First-principles data

## perovskite ScSmO3
DFT-PBEsol results
ε∞: 4.89

## Ba4NaSb3O12 (Im-3m, No. 229)
revPBE+D3 results
ε∞: 4.35

## α-CsCl, geometry optimized at the r²SCAN+rVV10 level
r2SCAN+rVV10 with independent particles and r2SCAN+rVV10's gap results
ε∞: 2.99
observed: electronic permittivity = 2.6 (square of refractive index)

## Bi4O3(BO3)2 (P21/c)
revPBE results
ε∞: 5.18

## orthorhombic CuGeO3, at the r2SCAN+U+rVV10 geometry
DFT-PBEsol results
remark: on the structure from r²SCAN+U+rVV10
ε∞: 6.12
observed: electronic permittivity = 3 (along y)

## hardystonite (ZnCa2Si2O7)
r2SCANh results
ε∞: 2.79

## spinel CdCr2S4 (Fd-3m)
RPBE results
ε∞: 9.76
observed: electronic permittivity = 7.84 (spinel, 300 K)

## Ca2AlTaO6 (P21/c)
HSE06+D3 results
ε∞: 3.81